MGGAC gives Al3P2As in P3m1 an electron effective mass of 0.33 m0.
revTPSS predicts that CdSnPAs in I212121, no. 24 (remark: doubtful: the gap is so narrow that the bands may be crossed or inverted) has a calculated band gap of 0.1 eV.
vdW-DF-cx predicts that Cu8Ge in I4/mmm, no. 139 has an electronic density of states near the Fermi level (within about 0.4 eV) of 0.292 states/eV per atom.
PBEsol gives Li4Ag3AuS4 in C2/m a polycrystalline longitudinal sound velocity of 3.429 km s⁻¹, a transverse acoustic velocity vT in polycrystalline form of 1.571 km s⁻¹ and a Debye temperature ΘD from the average sound velocity of 199.2 K.